1. 3C polytype of SiC (F-43m) with tin substituting for 6.25% of the silicon at a dopant density of 3.0×10²¹ cm⁻³, periodic array of neutral dopants, at the undoped r2SCAN lattice, no spin-orbit coupling: TASK on r²SCAN geometries (remark: not checked against measurements) doping-induced valence band edge shift (aligned at the host cores) 0.022 eV, spectral weight retained by the valence band edge 90 %, tin character of the valence band edge 4.8 %, conduction-band shift ΔE_c relative to the undoped crystal, aligned at the host cores 0.032 eV, conduction-band-edge spectral weight after doping 95 %, tin character of the conduction band edge 8.3 %
2. interstitial oxygen in amorphous indium zinc oxide (In:Zn = 2:1), at a site where it rests at charge 0 as a peroxide ion, with O bonded to Zn at 2.08 Å, In at 2.18 Å, In at 2.44 Å, and O bonded to In at 2.26 Å, In at 2.27 Å, Fermi level at the conduction band minimum, against ½O2: DD-PBE0 (remark: a learned potential made the glass; not checked against measurements, and a related check on crystals missed; one site in one model; includes a lasting rearrangement of the glass) defect formation energy, q = -2 -0.98 eV
3. paired Al_Hf and V_O at the 180° DW on (010) in o-HfO2 (Pca2_1), with the tetragonal pattern reversed and the polar layers in register, which is locally Pbca, charge +1, defect at (0, 0, 0) and (-0.25, -0.25, -0.25) of the non-polar parent's cell, 3-fold O site, one defect per 53 Å² of wall, wall moving with oxygen crossing the cation plane: HSE06 on r²SCAN+rVV10 geometries (remark: not checked against measurements) clean-wall barrier for an equal wall area 0.930 eV
4. bare AlN(10-10), surface Al atom (bonded to 3 N, and to Cl of the adsorbate; level with the adsorbate-free surface's top heavy atom) beside reacted SiH2Cl2 (split into ClH2Si (on Al and N) and Cl (on Al)), coverage 1.08 per nm²: r²SCAN ΔSCF on r²SCAN+rVV10 geometries (remark: its lab check passed, but had no case like this; other products may be lower) Al 2p3/2 chemical shift referenced to the substrate's own Al 2p3/2 line 1.26 eV, Al 2p3/2 initial-state shift vs. the substrate line 1.08 eV, core-hole screening contribution to the Al 2p3/2 BE shift relative to the substrate signal 0.18 eV